Computed values

At the r²SCAN level, Si2CGe [Pmm2] shows a DOS within ~0.2 eV of E_F of 0.066 states/eV per atom.